Computed values

orthorhombic zirconium disilicide (Cmcm) (C49 structure, axes c < a < b, in shear on (010) along [001], other stresses relaxed) was studied in r2SCAN, where its true shear stress (at 1.4% shear strain) equals 1.54 GPa, its true shear stress (at 3.5% shear strain) equals 3.84 GPa, its true shear stress (at 7% shear strain) equals 7.61 GPa, its true shear stress (at 10.5% shear strain) equals 11.1 GPa, its true shear stress (at 14% shear strain) equals 14.0 GPa and its true shear stress (at 15.8% shear strain) equals 14.9 GPa.
An In atom (bonded to 6 O at 2.09 to 2.34 Å) in amorphous In-Ga oxide (In:Ga = 2:1) (defect-free, quenched sample 5) was studied in r2SCAN (remark: such values missed their lab check, which had only other elements; a learned potential made the glass; the sign means little, as η is near 1), where its quadrupole coupling C_Q of ¹¹⁵In equals 172 MHz and its field-gradient asymmetry η equals 0.90.
A Zn atom (bonded to 4 O; 3.92 Å from the defect) at an O vacancy holding two H (charge +2; as one H on metal and a hydroxyl; the missing O was bonded to 2 In and 1 Zn; nearest metals Zn at 1.9 Å, In at 2.0 Å, In at 2.0 Å, In at 3.2 Å and Zn at 3.9 Å) in indium zinc oxide (amorphous, 1 In per 2 Zn) was studied in LAK on r2SCAN geometries (remark: such values missed their lab check; a learned potential made the glass), where its quadrupole coupling C_Q of ⁶⁷Zn equals 22.7 MHz.
oxygen vacancy near the HfO$_{2}$/Si(001) interface (1.1 Å into the amorphous HfO2 from interface 1, the upper (001) face of Si against HfO2) was studied in r2SCAN (remark: one site in one model; shallow levels aren't counted), where its stable charge across the gap of Si equals 0.00 e.
Within PBEsol on HSE06 geometries, F on O's site next to Sc on Hf's site in monoclinic HfO2 (P21/c) (charge -1, spin 1/2, on the O site with 3 Hf at a mean 2.08 Å, about C1 symmetry) is found to have a net spin on all the F atoms of 0.01 electrons, a net spin on all the Hf atoms of 0.62 electrons, a net spin on all the O atoms of 0.36 electrons and a net spin on all the Sc atoms of 0.00 electrons.
Ni on Zr's site in monoclinic ZrO2 (P21/c) (net spin 2 μB at charge +2 and 1 μB at charge +1, in a metastable form at charge +1) was studied in HISS (remark: the same atoms are lower as another defect; such values missed their lab check), where its emission width at 0 K (electron capture at charge +2) equals 0.58 eV.
Within LAK ΔSCF on r2SCAN geometries, a Zn atom (neighbours O at 1.89, 1.96, 1.98 and 2.05 Å; nearest metal Ga at 2.98 Å; 2.34 Å from the defect) at interstitial H (charge +1; as a hydroxyl; nearest metals Zn at 2.3 Å, Ga at 2.4 Å, Zn at 2.5 Å, Ga at 2.7 Å and Ga at 3.2 Å) in gallium zinc oxide (amorphous, 2 Ga per 1 Zn) (remark: not checked against measurements; a learned potential made the glass; includes a lasting rearrangement of the glass; without the cell's charged background, about 0.2 eV higher per unit of positive charge) is found to have a core-level Zn 2p binding-energy shift (relative to its element's mean in the defect-free film) of 0.19 eV.
the reaction Ni(tmeda)Cl2* + H* → Ni(tmeda)Cl* + HCl* on Al-terminated Ni2Al3(10-11) (tmeda: tetramethylethylenediamine) was studied in r2SCAN+rVV10//rev-vdW-DF2 (remark: this method puts whole depositions too far uphill), where its reaction energy (each species adsorbed separately) equals 1.75 eV.
Within r2SCAN+rVV10 on rescaled r2SCAN geometries, a hydrogen interstitial defect in hexagonal niobium diboride (P6/mmm) (under 1 bar of H2, if no compound forms) (remark: not checked against measurements; the real crystal is probably full of vacancies, unlike this ideal one) is found to have a log10 of the solubility in H atoms per host atom (100 °C) of -35.4, a log10 of the solubility in H atoms per host atom (400 °C) of -21.2 and a log10 of the solubility in H atoms per host atom (800 °C) of -14.6.
The etch step (*Si)(*SiH)2SiH + Br2(g) → (*SiH)2SiHBr + *SiBr (Br2 breaking the Si-Si back bond) on (110) surface of silicon with every outermost atom terminated by a single hydrogen atom (1.25 nm² cell) was studied in r2SCAN+rVV10 (remark: not checked against measurements), where its reaction energy (from the separated reactants to the product) equals -1.57 eV.
Within harmonic transition-state theory on rev-vdW-DF2, cyclopentadiene dehydrogenation (CpH* → (Cp)* + H*) on Pt(111) (remark: this method missed its lab check on barriers) is found to have a log10 of the forward rate constant in s⁻¹ (200 °C) of 6.8, a log10 of the forward rate constant in s⁻¹ (300 °C) of 8.0, a log10 of the forward rate constant in s⁻¹ (400 °C) of 8.9, a log10 of the backward rate constant in s⁻¹ (300 °C, per site at unit coverages) of 5.0 and a log10 of the reaction probability per collision from the gas (300 °C) of 0.0.
Within PBEsol on HSE06 geometries, a substitutional lithium atom in diamond (carbon) (charge -2, spin 1/2, about C3v symmetry) is found to have a net spin on all the C atoms of 0.91 electrons and a net spin on all the Li atoms of 0.09 electrons.
Within ωB97M-V/SMD//B3LYP-D4, the second intermediate state on the reaction path for In–N bond rupture by H$_{3}$PO$_{4}$ in water-solvated In(OH)$_{2}$(H$_{2}$O)-NH$_{2}$ (cluster model for InN) (3 further explicit waters, etchant at 1 mol/L, a path on which the metal first binds the new group; at this point: with the bond whole and a new group other than water on the metal) is found to have a In-N Wiberg bond order (bond to the leaving group) of 0.36, an intrinsic atomic orbital charge on the central In of 1.57 e and an intrinsic atomic orbital charge on the leaving N of -0.81 e.
Within r2SCAN+rVV10, the reaction Si-CH3 + HBr → Si-Br + CH4 of one molecule with one Si-CH3 bond in hydrogenated amorphous silicon carbide (SiC:H) with 42% H (modelled as Si40C44H60) (mean over 3 typical bonds) (remark: this method missed its lab check on reaction energies; the glass is a bond-switching model) is found to have a reaction energy (from the free gas and the empty glass, with the by-product removed to the gas, negative if favourable) of -1.24 eV.
An O atom (in C4H11O3Si; bonded to C and Si) of the adsorbed product of the step O-Si(OEt)3* + H2O → O-Si(OH)(OEt)2* + EtOH (earlier: Si(OEt)4 binds at O-H and loses OEt as EtOH) on OH-terminated amorphous InGaZnO$_{4}$ (6.9 OH nm⁻²) (coverage 0.86 per nm²) was studied in HSE06 ΔSCF on r2SCAN+rVV10 geometries (remark: its lab check passed, but had no case like this; one small patch, and a learned potential made the glass; the surface is metastable, as it has a lower form; the product may have lower forms), where its core-level O 1s binding energy (from the vacuum level of the adsorbate-free surface, calibrated to one measured line) equals 536.44 eV and its core-level O 1s binding-energy shift (relative to the substrate's own line) equals 1.90 eV.
Within a mean-field microkinetic model on rev-vdW-DF2 (worse than guessing on published processes), thermal ALD of iridium from (1,3-butadiene)(cyclopentadienyl)iridium and O$_{3}$ on Ir(100) (doses: 10 Pa for 2 s then 100 Pa for 10 s, with 5 s purges) (remark: this model missed its lab check; depends on steps whose barriers are unknown; the model has no sink for the precursor's carbon, so any that stays limits growth; self-limited growth) is found to have a net Ir growth per cycle (200 °C) of 2.1 atoms/nm² and a net Ir growth per cycle (300 °C) of 2.0 atoms/nm².